formula & symmetry & system & functional & remark & CBM effective mass [m0] \\
\hline
Ga$_2$BP$_3$ & Imm2 & - & RPBE & - & 0.35 \\
ScAlO$_3$ & R32 & - & mBJ & - & 2.67 \\
ordered Sn$_{0.5}$Ge$_{2.5}$N$_4$ & I$\bar{4}$ & - & DFT-PBEsol & - & 0.18 \\
Ge2ZrTiO6 & Fm-3m & - & BLYP & - & 0.30 \\
ordered In$_{0.25}$Al$_{0.75}$N & P3m1 & under an applied pressure of 4 GPa & DFT-PBE & - & 0.28 \\
YIn$_2$Al$_2$N$_5$ & Cm & +1% uniaxial strain parallel to [010] & RPBE & - & 0.23 \\
Sc$_2$Se$_2$Te & - & atomically thin sheet & rSCAN & - & 0.66 \\
GaAlSe3 & Pmn21 & - & DFT (r2SCAN) & - & 0.23 \\
ZrGe$_5$N$_8$ & R$\bar{3}$m & - & DFT (r2SCAN) & - & 0.18 \\
HfZr2S3Se3 & P3m1 & -1.5% uniaxial strain along [11-20] & rev-vdW-DF2 & - & 0.45 \\
Cd2MgSe3 & P3m1 & +1.5% uniaxial strain along [1-100] & DFT-PBE & - & 0.10 \\
Ba$_2$ZnS$_3$ & Pnma & (001) plane strained biaxially by -1.5% & DFT-PBE & - & 0.56 \\
ZrSnPtSe$_6$ & R3 & - & DFT (LDA) & doubtful: the gap is so narrow that the bands may be inverted & 1.16 \\
BaSrZr$_2$O$_6$ & Amm2 & - & DFT (LDA) & - & 0.50 \\
Sr$_2$HfTiO$_6$ & I4/m & +1% uniaxial strain parallel to [110] & DFT-PBE & doubtful & 0.80 \\
SnAl2GeO6 & R3 & +2.4% biaxial strain in the (0001) plane, other dimensions held & DFT-PBEsol & - & 0.71 \\
Y$_3$Sc$_2$InN$_6$ & Cm & applied [100]–[010] shear of +3% & RPBE & doubtful & 0.34 \\
TiSi6C7 & R3m & +0.75% uniaxial strain along [0001] & rSCAN & - & 1.01 \\
In$_2$GaAlO$_6$ & Cm & - & DFT-PBE & - & 0.19 \\
ordered Sn$_{0.5}$Si$_{0.5}$O$_2$ & C2 & - & DFT-PBEsol & - & 0.62 \\
Ga5AlPAs5 & P3m1 & +1.5% uniaxial strain along [1-100] & DFT-PBE & - & 0.04 \\
HfSiO$_4$ & Cmmm & applied [010]–[100] shear of +1.5% & DFT-PBEsol & - & 0.52 \\
Mg$_2$ZnO$_3$ & P$\bar{3}$m1 & +3% uniaxial strain parallel to [0001] & DFT-PBEsol & - & 0.28 \\
KScSiO$_4$ & P6$_3$ & - & SCAN & - & 0.55 \\
CdZnS2 & P3m1 & +1% uniaxial strain along [0001] & DFT-PBEsol & - & 0.14 \\
α-LiBO$_2$ & - & - & PBE+D3(BJ) & - & 0.63 \\
Mg$_6$ZnO$_7$ & R$\bar{3}$m & ε = +2% along [11$\bar{2}$0], all other strain components zero & DFT (r2SCAN) & - & 0.46 \\
MgCdSn$_2$O$_6$ & R3 & - & DFT-PBEsol & - & 0.22 \\
Sn$_2$SiGeO$_8$ & Pmmm & +0.5% uniaxial strain parallel to [100] & DFT (r2SCAN) & - & 0.25 \\
RbGaO$_2$ & Fd$\bar{3}$m & (001) plane strained biaxially by +2% & DFT-PBEsol & - & 0.31 \\
KO & P$\bar{6}$2m & - & DFT (r2SCAN) & - & 0.81 \\
ordered Hf$_{0.25}$Ti$_{0.75}$O$_2$ & Cm & (001) plane strained biaxially by +3.6% & DFT-PBEsol & - & 0.81 \\